Within LDA, wurtzite-structure AlN containing 16.7 at.% beryllium and 16.7 at.% hafnium relative to total cations (0 GPa, Al₃₂Be₈Hf₈N₄₈ quasirandom supercell, single configuration) (remark: the same calculation in r2SCAN+rVV10 missed its lab check) is found to have a thickness-extensional coupling factor squared, k_t² of 16.3 %.
Within LDA, wurtzite Zn0.67Mg0.33O with Li on 8.33% of the cation sites and compensating vacancies on 4.17% of the O sites (stress-free, one quasi-random Zn28Mg16Li4O46 cell) (remark: not checked against measurements) is found to have a thickness-extensional coupling factor squared, k_t² of 14.4 %.
Within r2SCAN+rVV10, wurtzite BeO containing 41.7 at.% zinc relative to total cations (0 GPa, Be₂₈Zn₂₀O₄₈ quasirandom supercell, single configuration) (remark: not checked against measurements) is found to have a thickness-extensional coupling factor squared, k_t² of 2.7 %.
wurtzite-type GaN (cell relaxed to zero stress) was studied in LDA (remark: not checked against measurements), where its thickness-extensional coupling factor squared, k_t² equals 1.7 %.
wurtzite AlN containing 25 at.% scandium relative to total cations ((0001) film, 0% biaxial strain, one Al₃₆Sc₁₂N₄₈ SQS) was studied in LDA (remark: the same calculation in r2SCAN+rVV10 missed its lab check), where its thickness-extensional coupling factor squared, k_t² equals 19.6 %.
Within r2SCAN+rVV10, wurtzite ZnO containing 50 at.% magnesium relative to total cations ((0001) film, -3% biaxial strain, one Zn₂₄Mg₂₄O₄₈ SQS) (remark: not checked against measurements) is found to have a thickness-extensional coupling factor squared, k_t² of 6.9 %.
wurtzite-structure AlN containing 16.7 at.% boron and 16.7 at.% lutetium relative to total cations (0 GPa, Al₃₂B₈Lu₈N₄₈ quasirandom supercell, single configuration) was studied in r²SCAN (remark: the same calculation in r2SCAN+rVV10 missed its lab check), where its thickness-extensional coupling factor squared, k_t² equals 7.7 %.
Within LDA, wurtzite-structure AlN containing 16.7 at.% magnesium and 16.7 at.% zirconium relative to total cations ((0001) film, -3% biaxial strain, one Al₃₂Mg₈Zr₈N₄₈ SQS) (remark: the same calculation in r2SCAN+rVV10 missed its lab check) is found to have a thickness-extensional coupling factor squared, k_t² of 8.6 %.
wurtzite-structure GaN containing 4.17 at.% lithium and 8.33 at.% titanium relative to total cations (0 GPa, Ga₄₂Ti₄Li₂N₄₈ quasirandom supercell, single configuration) was studied in r²SCAN (remark: not checked against measurements), where its thickness-extensional coupling factor squared, k_t² equals 1.6 %.
Within r2SCAN+rVV10, wurtzite Al₀.₇₅Sc₀.₂₅N containing 16.7 at.% yttrium relative to total cations ((0001) film, -3% biaxial strain, one Al₂₈Sc₁₂Y₈N₄₈ SQS) (remark: this method missed its lab check) is found to have a thickness-extensional coupling factor squared, k_t² of 9.8 %.
Hf-substituted wurtzite Al₀.₇₅Sc₀.₂₅N (cation-site fraction 12.5%) with compensating cation vacancies (cation-site fraction 4.17%) (0 GPa, Al₂₈Sc₁₂Hf₆N₄₈ quasirandom supercell, single configuration) was studied in LDA (remark: the same calculation in r2SCAN+rVV10 missed its lab check), where its thickness-extensional coupling factor squared, k_t² equals 31.2 %.
w-Al₀.₆₇Sc₀.₃₃N with Zn at 18.8% of the metal sites and charge-balancing vacancies at 6.25% of the N sites (0 GPa, Al₂₃Sc₁₆Zn₉N₄₅ quasirandom supercell, single configuration) was studied in LDA (remark: the same calculation in r2SCAN+rVV10 missed its lab check), where its thickness-extensional coupling factor squared, k_t² equals 24.6 %.
Within r2SCAN+rVV10, Al-substituted wurtzite Zn₀.₆₇Mg₀.₃₃O (cation-site fraction 12.5%) with compensating cation vacancies (cation-site fraction 6.25%) (0 GPa, Zn₂₃Mg₁₆Al₆O₄₈ quasirandom supercell, single configuration) (remark: not checked against measurements) is found to have a thickness-extensional coupling factor squared, k_t² of 18.5 %.
Within r²SCAN, wurtzite GaN containing 33.3 at.% gadolinium relative to total cations ((0001) film, -3% biaxial strain, one Ga₃₂Gd₁₆N₄₈ SQS) (remark: not checked against measurements) is found to have a thickness-extensional coupling factor squared, k_t² of 1.2 %.
wurtzite-structure AlN containing 16.7 at.% zinc and 16.7 at.% hafnium relative to total cations ((0001) film, 0% biaxial strain, one Al₃₂Zn₈Hf₈N₄₈ SQS) was studied in PBEsol (remark: the same calculation in r2SCAN+rVV10 missed its lab check), where its thickness-extensional coupling factor squared, k_t² equals 14.1 %.
Within LDA, wurtzite Ga₀.₇₅Sc₀.₂₅N containing 12.5 at.% lanthanum relative to total cations (0 GPa, Ga₃₀Sc₁₂La₆N₄₈ quasirandom supercell, single configuration) (remark: not checked against measurements) is found to have a thickness-extensional coupling factor squared, k_t² of 12.3 %.
Within r²SCAN, wurtzite-structure AlN containing 8.33 at.% calcium and 8.33 at.% silicon relative to total cations (0 GPa, Al₄₀Ca₄Si₄N₄₈ quasirandom supercell, single configuration) (remark: the same calculation in r2SCAN+rVV10 missed its lab check) is found to have a thickness-extensional coupling factor squared, k_t² of 6.8 %.
wurtzite Ga₀.₇₅Sc₀.₂₅N containing 12.5 at.% yttrium relative to total cations (0 GPa, Ga₃₀Sc₁₂Y₆N₄₈ quasirandom supercell, single configuration) was studied in r²SCAN (remark: not checked against measurements), where its thickness-extensional coupling factor squared, k_t² equals 14.4 %.
Within r²SCAN, wurtzite-structure ZnO containing 4.17 at.% sodium and 4.17 at.% indium relative to total cations (0 GPa, Zn₄₄Na₂In₂O₄₈ quasirandom supercell, single configuration) (remark: not checked against measurements) is found to have a thickness-extensional coupling factor squared, k_t² of 9.5 %.
Within LDA, wurtzite GaN containing 50 at.% scandium relative to total cations ((0001) film, -1% biaxial strain, one Ga₂₄Sc₂₄N₄₈ SQS) (remark: not checked against measurements) is found to have a thickness-extensional coupling factor squared, k_t² of 22.6 %.
wurtzite-structure AlN containing 12.5 at.% magnesium and 12.5 at.% titanium relative to total cations (0 GPa, Al₃₆Mg₆Ti₆N₄₈ quasirandom supercell, single configuration) was studied in HSE06 (remark: the same calculation in r2SCAN+rVV10 missed its lab check), where its thickness-extensional coupling factor squared, k_t² equals 12.0 %.
Within LDA, wurtzite-structure GaN containing 8.33 at.% magnesium and 4.17 at.% tantalum relative to total cations (0 GPa, Ga₄₂Mg₄Ta₂N₄₈ quasirandom supercell, single configuration) (remark: not checked against measurements) is found to have a thickness-extensional coupling factor squared, k_t² of 2.6 %.
wurtzite-structure AlN containing 4.17 at.% beryllium and 4.17 at.% silicon relative to total cations (0 GPa, Al₄₄Be₂Si₂N₄₈ quasirandom supercell, single configuration) was studied in r2SCAN+rVV10 (remark: this method missed its lab check), where its thickness-extensional coupling factor squared, k_t² equals 6.3 %.
Within LDA, wurtzite GaN containing 33.3 at.% scandium relative to total cations ((0001) film, -1% biaxial strain, one Ga₃₂Sc₁₆N₄₈ SQS) (remark: not checked against measurements) is found to have a thickness-extensional coupling factor squared, k_t² of 6.8 %.
wurtzite AlN with Mg on 4.17% of the cation sites and V on 2.08% of the cation sites (stress-free, one quasi-random Al45Mg2VN48 cell) was studied in r²SCAN (remark: the same calculation in r2SCAN+rVV10 missed its lab check), where its thickness-extensional coupling factor squared, k_t² equals 6.8 %.
wurtzite ZnO containing 41.7 at.% calcium relative to total cations (0 GPa, Zn₂₈Ca₂₀O₄₈ quasirandom supercell, single configuration) was studied in r²SCAN (remark: not checked against measurements), where its thickness-extensional coupling factor squared, k_t² equals 34.4 %.
Within PBEsol, wurtzite-structure AlN containing 16.7 at.% calcium and 16.7 at.% silicon relative to total cations ((0001) film, -3% biaxial strain, one Al₃₂Ca₈Si₈N₄₈ SQS) (remark: the same calculation in r2SCAN+rVV10 missed its lab check; functionals disagree widely) is found to have a thickness-extensional coupling factor squared, k_t² of 1.2 %.
wurtzite AlN containing 41.7 at.% chromium relative to total cations (0 GPa, Al₂₈Cr₂₀N₄₈ quasirandom supercell, single configuration) was studied in HSE06 (remark: the same calculation in r2SCAN+rVV10 missed its lab check; an electronic state is unsure), where its thickness-extensional coupling factor squared, k_t² equals 49.3 %.
wurtzite Al0.67Sc0.33N with Mg on 4.17% of the cation sites and O on 4.17% of the anion sites (stress-free, one quasi-random Al30Sc16Mg2N46O2 cell) was studied in r²SCAN (remark: the same calculation in r2SCAN+rVV10 missed its lab check), where its thickness-extensional coupling factor squared, k_t² equals 24.6 %.
Within PBEsol, wurtzite BeO containing 50 at.% magnesium relative to total cations (0 GPa, Be₂₄Mg₂₄O₄₈ quasirandom supercell, single configuration) (remark: not checked against measurements) is found to have a thickness-extensional coupling factor squared, k_t² of 23.2 %.
wurtzite Al0.75Sc0.25N with Mg on 2.08% of the cation sites and Si on 2.08% of the cation sites (stress-free, one quasi-random Al34Sc12SiMgN48 cell) was studied in HSE06 (remark: the same calculation in r2SCAN+rVV10 missed its lab check), where its thickness-extensional coupling factor squared, k_t² equals 15.5 %.
wurtzite AlN containing 16.7 at.% boron relative to total cations (0 GPa, Al₄₀B₈N₄₈ quasirandom supercell, single configuration) was studied in HSE06 (remark: the same calculation in r2SCAN+rVV10 missed its lab check), where its thickness-extensional coupling factor squared, k_t² equals 4.5 %.